Computed values

hybrid DFT (HSE06) predicts that RbBa2PaO5 in Immm has a calculated bandgap of 4.47 eV.
hybrid DFT (HSE06) gives AuGeSb in C2 a calculated bandgap of 0.00 eV.
hybrid DFT (HSE06) gives Ta2FePtSn2 in I-42d a calculated bandgap of 1.41 eV.
hybrid DFT (HSE06) predicts that YbAmO4 in R-3m has a calculated bandgap of 0.47 eV.
hybrid DFT (HSE06) gives CH3NH3PoI3 in Pm a calculated bandgap of 0.00 eV.
hybrid DFT (HSE06) predicts that Hf2NbN3 in C2/m has a calculated bandgap of 0.00 eV.
DFT (r2SCAN) predicts that Cs4Pb3F10 in I4/mmm has a calculated bandgap of 3.42 eV.
r2SCAN+rVV10 predicts that Rb4Ce3BiTe8 in R-3m has a calculated bandgap of 0.89 eV.
hybrid DFT (HSE06) predicts that TlPmMo2O8 in P4/nnc (remark: 4f levels left out) has a calculated bandgap of 4.58 eV.
hybrid DFT (HSE06) gives Rb2CaTa2O7 in I4/mmm a calculated bandgap of 3.59 eV.
hybrid DFT (HSE06) predicts that Y6PaO12 in R-3 has a calculated bandgap of 0.00 eV.
GW (G0W0 from r2SCAN) gives La5O2NS4 in C2/m a calculated bandgap of 2.41 eV.
r2SCAN+U gives CuMgMn3O8 in C2/m a calculated bandgap of 0.60 eV.
hybrid DFT (HSE06) gives LiYI4 in C2/m a calculated bandgap of 3.05 eV.
hybrid DFT (HSE06) gives K3LaNp2Te6 in C2/m a calculated bandgap of 1.50 eV.
hybrid DFT (HSE06) predicts that KIn3Cl6 in P21/c has a calculated bandgap of 3.54 eV.